DFT results

quartz (silica) [P3<sub>2</sub>21], defect pair of a Zr atom occupying a Si lattice site and a vacant O site, charge -1, spin 1/2, about C1 symmetry, nucleus: O with 2 Si at 1.59 to 1.68 Å, 3.81 Å from the atom with the most spin / HSE / PAW-sphere p spin population of the atom 0.006 electrons
α-Al2O3 [R-3c], C on Al's site next to a vacancy of Al, charge +3, spin 5/2, about C1 symmetry, nucleus: O with 4 Al at 1.87 to 1.98 Å, 4.9 Å from the atom with the most spin, mean of 2 alike / HSE / PAW-sphere p spin population of the atom 0.127 electrons
baddeleyite-type hafnium oxide, interstitial N, charge +2, spin 1/2, about C1 symmetry, nucleus: O with 1 N at 1.35 Å and 3 Hf at 2.21 to 2.43 Å, 1.35 Å from the atom with the most spin / HSE / PAW-sphere p spin population of the atom 0.103 electrons
β-silicon nitride, defect pair of a Si antisite on the N site and interstitial H, charge -1, spin 1/2, on the N site with 3 Si at a mean 1.74 Å, about C1 symmetry, nucleus: N with 3 Si at 1.71 to 1.77 Å, 3.26 Å from the atom with the most spin / HSE (remark: this charge is never the stable one) / PAW-sphere p spin population of the atom 0.014 electrons